Zr-site In in amorphous Zr₄₁Si₁₁N₄₈, arithmetic mean over sites by DFT-r2SCAN (remark: not checked against measurements; a learned potential made the glass; some hops differ from the host atom's; sites were chosen for an easy hop of the host's atom) => vacancy binding energy, Eb, with a neighbouring Zr vacancy (positive if attractive) -0.21 eV
Ag on Zr's site in amorphous ZrB2, mean over sites by DFT-r2SCAN (remark: not checked against measurements; a learned potential made the glass; some hops differ from the host atom's; sites were chosen for an easy hop of the host's atom) => vacancy binding energy, Eb, with a neighbouring Zr vacancy (positive if attractive) 0.33 eV